First-principles data

Within GFN1-xTB (tight binding), W3ReS4Se4 in P3m1 (+2% biaxial strain in the (0001) plane, other dimensions held) is found to have a density of states within about 0.4 eV of the Fermi level of 0.225 states/eV per atom.
Within r²SCAN, Co₃Ni₂Si₁₀ in C2/m ([100] axis strained uniaxially by -2%) is found to have a density of states within about 0.4 eV of the Fermi level of 0.202 states/eV per atom, an energy relative to the unstrained cell of 4.314 meV/atom and a uniaxial stress, positive in tension of -5.711 GPa.
Within DFT-LDA, Nb₃WNi₄Si₄ in Pm (under biaxial strain of -1.6% in the (001) plane) is found to have a density of states within about 0.4 eV of the Fermi level of 0.572 states/eV per atom, an energy relative to the unstrained cell of 8.393 meV/atom and a mean in-plane stress, positive in tension of -6.653 GPa.
Within r²SCAN, W₃CrN₄ in C2/m (at p = 10 GPa) is found to have a density of states within about 0.4 eV of the Fermi level of 0.359 states/eV per atom and a largest spin moment on one atom of 2.050 μB.
Mo₃ReS₈ in Imm2 (under biaxial strain of -1% in the (010) plane) was studied in rev-vdW-DF2, where its density of states within about 0.4 eV of the Fermi level equals 0.243 states/eV per atom, its energy relative to the unstrained cell equals 2.649 meV/atom and its mean in-plane stress, positive in tension equals -2.295 GPa.
Within GGA-PBE, Ti₃Ta₃Al₂C₄ in P3m1 (under biaxial strain of -1% in the (101̄0) plane) is found to have a density of states within about 0.4 eV of the Fermi level of 0.310 states/eV per atom, an energy relative to the unstrained cell of 3.648 meV/atom and a mean in-plane stress, positive in tension of -4.186 GPa.
Within PBEsol+D3(BJ), CuAl₅ in Pmmn (at p = 1.5 GPa) is found to have a density of states within about 0.4 eV of the Fermi level of 0.389 states/eV per atom.
Within GGA-PBE, Ru₅Rh in Pmm2 is found to have a density of states within about 0.4 eV of the Fermi level of 0.920 states/eV per atom.
Within SCAN, NbPt₆Si₆ in P6/mmm (at p = 10 GPa) is found to have a density of states within about 0.4 eV of the Fermi level of 0.454 states/eV per atom.
Within DFT-LDA, Ni₉Al₃C in P4/mmm is found to have a density of states within about 0.4 eV of the Fermi level of 0.642 states/eV per atom.
RuTa₃O₈ in Cm (at p = 6 GPa) was studied in DFT-LDA, where its density of states within about 0.4 eV of the Fermi level equals 0.132 states/eV per atom.
Within GGA-PBE, Ru2Co2Cu3Al7 in P4mm (at 9 GPa) is found to have a density of states within about 0.4 eV of the Fermi level of 0.383 states/eV per atom and a spin polarisation near the Fermi level of 0.28 %.
Within GGA-PBEsol, VMnB₄ in Pmmm is found to have a density of states within about 0.4 eV of the Fermi level of 0.410 states/eV per atom and a largest spin moment on one atom of 1.700 μB.
Within revTPSS, ZrNbRu₂Si₂ in Pm (at p = 6 GPa) is found to have a density of states within about 0.4 eV of the Fermi level of 0.600 states/eV per atom.
Within WC, Pb₂Sc₂Se₅ in P3m1 (ordering with P3m1 symmetry, 29% of pairs unlike) is found to have a density of states within about 0.4 eV of the Fermi level of 0.341 states/eV per atom.
Within DFT-LDA, Co₄GeSi₃ in P2₁ is found to have a density of states within about 0.4 eV of the Fermi level of 0.626 states/eV per atom.